[B3LYP] orthorhombic Gd2Ba3P4S16 (Pbcn) (remark: in its own antiferromagnetic order): net moment = 0.00 μB/atom
[B3LYP] L21 AlHfNi2: net moment = 0.00 μB/atom
[vdW-DF2] Sc2Al (P63/mmc): net moment = 0.00 μB/atom
[B3LYP] zircon gadolinium vanadate (remark: in its own antiferromagnetic order): net moment = 0.00 μB/atom
[revTPSS] CeCu2Si2 (I4/mmm): net moment = 0.00 μB/atom
[optB88-vdW] szomolnokite (FeSO4·H2O) (remark: in its own antiferromagnetic order): net moment = 0.00 μB/atom
[r2SCAN+rVV10] Cr3Ir (Pm-3n) (remark: in its own antiferromagnetic order): net moment = 0.00 μB/atom
[DFT-PBE] LaOs2 (P63/mmc): net moment = 0.00 μB/atom